When the (10-11) surface of YCu2 [P6/mmm] is calculated with r²SCAN (remark: on (10−11), next to Cu and Y), the energy of CH4's fragments side by side in r2SCAN is -0.53 eV.